## Ta2Sn2S7Se (space group #156), neutral S on the Sn site (S_Sn) (site 2 of 2), 48-atom cell
TASK results
near-Fermi-level density of states (DOS, window half-width ≈ 0.4 eV): 0.278 states/eV per atom

## Nb9SeS8 (space group R3m), close pair
DFT-r2SCAN results
near-Fermi-level density of states (DOS, window half-width ≈ 0.4 eV): 0.588 states/eV per atom
pair binding energy (negative = bound): -0.104 eV

## Hf3CSb (space group #63), Cl replacing C (Cl_C), 1 in 6
DFT-r2SCAN results
near-Fermi-level density of states (DOS, window half-width ≈ 0.4 eV): 0.378 states/eV per atom

## Ti4MoC5 (space group #166), N replacing C (N_C) (site 1 of 3), 1 in 20
DFT-r2SCAN results
near-Fermi-level density of states (DOS, window half-width ≈ 0.4 eV): 0.268 states/eV per atom

## TaIr3Al2 (space group #123), In replacing Al (In_Al), 1 in 8
r2SCAN-L results
near-Fermi-level density of states (DOS, window half-width ≈ 0.4 eV): 0.313 states/eV per atom

## YScPt4Al2 (space group #187), neutral Al on the Y site (Al_Y), 32-atom cell
SG4 results
near-Fermi-level density of states (DOS, window half-width ≈ 0.4 eV): 0.461 states/eV per atom

## TiPdGe (space group #157), Ta replacing Ti (Ta_Ti), 1 in 9
optB88-vdW results
near-Fermi-level density of states (DOS, window half-width ≈ 0.4 eV): 0.630 states/eV per atom

## CaRuO3 (space group Pnma)
DFT-PBEsol results
near-Fermi-level density of states (DOS, window half-width ≈ 0.4 eV): 0.687 states/eV per atom
degree of spin polarisation around E_F: -10.70 %
highest spin magnetic moment among all atomic sites: 0.647 μB

## Ta3V2N5 (space group #187), C replacing N (C_N) (site 1 of 3), 1 in 20
DFT-PBEsol results
near-Fermi-level density of states (DOS, window half-width ≈ 0.4 eV): 0.249 states/eV per atom

## RuIr2Cu2Al4 (space group #5), Co replacing Ru (Co_Ru), 1 in 4
DFT (LDA) results
near-Fermi-level density of states (DOS, window half-width ≈ 0.4 eV): 0.681 states/eV per atom
cell spin magnetic moment: 0.008 μB
highest spin magnetic moment among all atomic sites: 0.004 μB

## Na3B20 (space group P2/m), C substituting for B (site 2 of 6), 1 in 40
DFT-HSE06 results
near-Fermi-level density of states (DOS, window half-width ≈ 0.4 eV): 0.032 states/eV per atom

## La2Pd3InSn4 (space group P-4m2), neutral Sn vacancy (site 3 of 3), 30-atom cell
r2SCAN+SOC results
near-Fermi-level density of states (DOS, window half-width ≈ 0.4 eV): 0.447 states/eV per atom

## Sr2Au4AgGa3 (space group #21)
DFT-PBEsol results
near-Fermi-level density of states (DOS, window half-width ≈ 0.4 eV): 0.424 states/eV per atom

## Ti5FeN6 (space group #12), neutral N vacancy defect (Vac_N) (site 2 of 2), 36-atom cell
DFT-HSE06 results
remark: not the ground state
near-Fermi-level density of states (DOS, window half-width ≈ 0.4 eV): 0.261 states/eV per atom
degree of spin polarisation around E_F: -4.16 %
cell spin magnetic moment: 12.84 μB
highest spin magnetic moment among all atomic sites: 3.537 μB

## KNaCd2BiSb (space group #8)
DFT-r2SCAN results
near-Fermi-level density of states (DOS, window half-width ≈ 0.4 eV): 0.086 states/eV per atom

## HfZr5N6 (space group #187), Sc replacing Zr (Sc_Zr) (site 1 of 3), 1 in 20
DFT-r2SCAN results
near-Fermi-level density of states (DOS, window half-width ≈ 0.4 eV): 0.247 states/eV per atom